First-principles data

| compound | space group | case | functional | remark | formation energy [eV] |
|---|---|---|---|---|---|
| Ni-Cu compound Ni2Cu13 | P-1, triclinic | neutral C interstitial defect (C_i), 30-atom cell, Cu-rich growth conditions | MS-PBEl | doubtful: it includes the strain energy of another functional's geometry | 2.57 |
| Pb8Se3Te5 | P2/m | neutral Se interstitial, 32-atom cell, from the pure elements | r²SCAN | - | 1.58 |
| Pb7S2Se2Te3 | C2/m, monoclinic | neutral missing Pb atom (VPb) (site 1 of 4), 42-atom simulation cell, with respect to the elemental phases | HSE06 | doubtful: it includes the strain energy of another functional's geometry | 2.50 |
| Al7As4Sb3 | Imm2, orthorhombic | neutral Al antisite on the As site (AlAs) (site 2 of 2), 28-atom simulation cell, with respect to the elemental phases | HSE06 | doubtful: it includes the strain energy of another functional's geometry | 3.88 |
| In4PAs2Sb | P-42m, tetragonal | neutral In antisite on the P site (InP), 32-atom simulation cell, with respect to the elemental phases | HSE06 | doubtful: it includes the strain energy of another functional's geometry | 2.22 |
| magnesium zinc oxide Mg7ZnO8 | P4/mmm, tetragonal | neutral missing O atom (VO) (site 1 of 4), 32-atom simulation cell, with respect to the elemental phases | HSE06 | doubtful: it includes the strain energy of another functional's geometry | 6.36 |
| Sc3Ga3Al2N8 | P-4 | neutral Sc-on-Ga antisite (site 2 of 2), 32-atom cell, from the pure elements | LDA | doubtful: it includes the strain energy of another functional's geometry | -2.27 |
| Y-Zn-Al compound Y3Zn4Al7 | P-1, triclinic | neutral missing Zn atom (VZn) (9-fold site), 28-atom simulation cell, with respect to the elemental phases | LDA | doubtful: it includes the strain energy of another functional's geometry | 1.41 |
| SnSi2Ge3 | Pm | neutral Ge-on-Si antisite (site 2 of 4), 24-atom cell, from the pure elements | MACE-MPA-0 (machine-learned potential) | - | -0.09 |
| anti-NiAs-type rhodium monoboride | - | neutral missing Rh atom (VRh), 32-atom cell, B-rich growth conditions | LAK | doubtful: it includes the strain energy of another functional's geometry | 2.07 |
| SrPt2Cd4 | P42/mnm | neutral Sr-on-Pt antisite, 28-atom cell, from the pure elements | SevenNet-0 (machine-learned potential) | - | 1.49 |
| Nb-Mn-Pt compound Nb2Mn3Pt | R-3m, rhombohedral | neutral Mn antisite on the Nb site (MnNb), 24-atom simulation cell, with respect to the elemental phases | GGA-PBEsol | - | 1.14 |